Calculated properties

CuNO3 (space group R-3c, #167) | PBEsol+U | average volume per atom 10.3 A^3/atom
3R-WS2 | DD-PBE0 | calculated min. direct gap 2.287 eV [observed: smallest direct gap = 2.06 eV (3R, 77 K, A exciton transition energy, exciton binding not added)]
Sn7Ge (space group Cm) | r²SCAN | average volume per atom 33.7 A^3/atom
CaZrSb (space group P4/nmm, #129) | PET-OMat-S (machine-learned potential) | bulk modulus B 57 GPa
NbWMo2Se8 (space group Pmm2) | rVV10 | average volume per atom 21.7 A^3/atom
Zn6SeTe5 (space group Pmm2, #25) | HSE06 | calculated band gap 1.96 eV
ScZr2N3 (space group P-3m1, #164) | PBEsol | electrical resistivity at 300 K 13.9 uOhm cm
Mo2AlRh (space group Cmmm, #65) | PBEsol | free-carrier plasma energy averaged over all directions 5.929 eV | product of resistivity and electron mean free path, averaged over directions 8.459 10⁻¹⁶ Ω m²
Pd4AuSn (space group C2/m, #12), uniaxial [001] strain of +0.75% | PBEsol (remark: without LO-TO splitting) | highest Γ-point phonon frequency 204 1/cm
Cu2InAlS4 (space group I-42m, #121) | r2SCAN+D3(BJ)-ATM | electron band mass 0.20 m_0
MgC2 (space group P42/mnm, #136), (001) biaxial strain, ε_∥ = +1%, ε_⊥ = 0 | WC | calculated band gap 2.57 eV
L12 Fe3Pt (space group Pm-3m) | r2SCAN+rVV10 | total magnetic moment per atom 2.34 Bohr magnetons per atom [observed: saturation moment per atom = 2.24 μB (Cu3Au type, 0 K, ordered state)]
half-Heusler TiPdGe, (110) biaxial strain, ε_∥ = +1.5%, ε_⊥ = 0 | PET-OMat-S (machine-learned potential) (remark: without LO-TO splitting) | highest Γ-point phonon frequency 231 1/cm
Au4SnPbSb4 (space group C2/m) | PBEsol | Sn–neighbour distance averaged over the 6 closest atoms 2.837 Å | Pb–neighbour distance averaged over the 6 closest atoms 2.918 Å
InGa2Al2As5 (space group I-4m2), +3% uniaxial strain along [110] | GFN1-xTB (tight binding) | average volume per atom 23.6 A^3/atom
CdSc2Ag (space group P4/mmm) | RPA@r2SCAN | enthalpy of formation -0.28 eV atom⁻¹
Mo2Cu (space group I4/mmm, #139) | rVV10 | enthalpy of formation 0.28 eV atom⁻¹
GaAl2Sb3 (space group I-4m2, #119) | PET-OMat-S (machine-learned potential) | average volume per atom 30.2 A^3/atom
Rb4HClBr2 (space group P2/m, #10) | LDA | average volume per atom 32.7 A^3/atom
Rh4GaAl3 (space group P4/mmm, #123) | HSE06 | calculated band gap 0.00 eV
IrRhCdPb (space group F-43m, #216), with the lattice vectors of IrRhCdGa | r²SCAN | minimum optical phonon frequency ω_min at the Γ point (imaginary modes negative) 156.7 1/cm
L12 Pd3Sn (space group Pm-3m, #221), -1.5% isotropic strain within the (111) plane | PBEsol+DMFT | largest long-lived d-shell local moment in the paramagnetic state 0.018 μB | largest instantaneous d-shell magnetic moment 0.673 μB | quasiparticle mass enhancement factor m*/m_b 1.026
TiPt2S5Se (space group P3m1, #156) | rVV10 | enthalpy of formation -0.73 eV atom⁻¹
LaMo2Ge2C (space group P4/mmm, #123) | PET-OMAD-S (machine-learned potential) | C44 65.69 GPa | Hill-averaged Poisson ratio 0.268 | longitudinal sound speed in the polycrystalline material 5.507 km/s | transverse elastic wave velocity in the polycrystal 3.099 km/s | Debye temperature (elastic) 402.3 K